Simulation summary

Within PBEsol, a two-dimensional structure of Pt<sub>3</sub>TeS<sub>2</sub>Se<sub>3</sub> is found to have an ionization potential (IP) of 5.7 eV.
A (11-20)-oriented surface of InGaSbAs (#156) (8.6 Å thick film) was studied in LDA, where its ionization potential (IP) equals 5.0 eV.